MgPb$_{3}$S$_{3}$Se (Pmmm)
functional: HSE06
computed band gap: 0.37 eV

K$_{6}$H$_{4}$ClF (C2/m)
functional: HSE06
remark: doubtful
harmonic average of the effective mass of holes over crystal directions: 3.274 m_e

HfSnPt$_{2}$Te$_{8}$ (C2/m)
functional: r2SCAN+rVV10
average of the 3 shortest interatomic distances from the Te site: 2.817 Å

RuTi$_{2}$O$_{6}$ (P312), -1.5% biaxial strain in the (0001) plane
functional: PBEsol
density of states within about 0.2 eV of the Fermi energy: 0.429 states/eV per atom
spin polarisation near the Fermi level: -33.96 %
highest spin magnetic moment among all atomic sites: 1.108 μB
strain energy: 5.219 meV/atom
direction-averaged in-plane stress σ$_{ip}$ (positive for tension): -5.178 GPa

NpIr$_{2}$Si$_{2}$ (P4/nmm), +1.5% uniaxial strain along [001]
functional: PBEsol
remark: not the ground state
density of states within about 0.2 eV of the Fermi energy: 1.879 states/eV per atom
spin polarisation near the Fermi level: 74.31 %
highest spin magnetic moment among all atomic sites: 3.309 μB
strain energy: 2.385 meV/atom
uniaxial normal stress (compression negative): 2.976 GPa

CrAs$_{2}$ (Pnn2)
functional: N12
volume: 16.0 Å^3/atom

Ba$_{2}$OTe (P4/nmm)
functional: PBEsol
strong-absorption onset (α = 10 μm⁻¹): 2.711 eV
R at 589 nm: 22.48 %
refractive index at a wavelength of 589 nm: 2.796
imaginary part of the refractive index at 589 nm: 0.137
refractive index at a wavelength of 193 nm: 1.698
imaginary part of the refractive index at 193 nm: 1.935

SiO$_{2}$ (P6$_{3}$22), -3% uniaxial strain along [1-100]
functional: DD-PBE0
remark: doubtful: the cells may differ in a second way, such as a distortion that only some of them made, so their differences needn't come from the stated change
computed band gap: 10.27 eV
experiment: unstrained SiO2 (amorphous, fused silica): band gap = 9.0 eV (298 K)

SrSiTaVO$_{8}$ (P3)
functional: HSE06
remark: doubtful
harmonic average of the effective mass of holes over crystal directions: 1.923 m_e

Cd3In (Pm-3m), +2.4% biaxial strain in the (001) plane
functional: WC
minimum optical phonon frequency ω$_{min}$ at the Γ point (imaginary modes negative): 54.75 cm⁻¹

TiIrRhIn (I-4m2)
functional: PBEsol
formation energy: -0.64 eV per atom

SrCaCu$_{2}$As$_{2}$ (P-3m1)
functional: HSE06
computed band gap: 0.53 eV

CuZrF$_{6}$ (P2$_{1}$/c)
functional: r2SCAN
magnetic moment per atom: 0.12 μ_B/atom

Sr3Ga2Cu2O5Se2 (I4/mmm)
functional: SevenNet-l3i5 (machine-learned potential)
volume: 15.5 Å^3/atom

Cu2MnSiS3Se (Cm)
functional: PBEsol+SOC
computed band gap: 0.63 eV

C2H6N4S2 (P21/c)
functional: rVV10
volume: 10.6 Å^3/atom

Pb$_{4}$Zn$_{2}$Se$_{5}$Te (P3m1)
functional: r2SCAN
computed band gap: 0.67 eV

Ti3Co4 (I4/mmm)
functional: GAM
volume: 13.4 Å^3/atom

Ni$_{6}$HfGe$_{4}$ (P-6m2)
functional: PET-OMat-S (machine-learned potential)
polycrystalline shear modulus in the Voigt-Reuss-Hill approximation: 54.69 GPa
Hill Young's modulus E$_{H}$: 147.7 GPa
C11: 222.9 GPa
C12: 130.7 GPa
C13: 134.3 GPa
C33: 236.8 GPa

TiNiAgAl (F-43m)
functional: HSE12
computed band gap: 0.00 eV

ZrNb5Ir2 (P-4m2)
functional: SevenNet-l3i5 (machine-learned potential)
C44: 32.67 GPa
Poisson's ratio (Hill): 0.420
aggregate compressional wave velocity V$_{P}$: 4.742 km/s
aggregate shear-wave velocity V$_{S}$: 1.765 km/s
elastic-constant Debye temperature T$_{D}$: 228.5 K

fluorite-type AmO$_{2}$, +2.25% biaxial strain in the (001) plane, other dimensions held
functional: PBEsol
remark: without LO-TO splitting
highest-frequency Γ mode without LO–TO splitting: 428 cm⁻¹

Y₄SnSbS₂ (P2/m, #10)
functional: PBEsol
density of states within about 0.2 eV of the Fermi energy: 0.426 states/eV per atom

Ti$_{4}$Rh$_{4}$Sb$_{3}$As (P-43m)
functional: PBEsol
formation energy: -0.85 eV per atom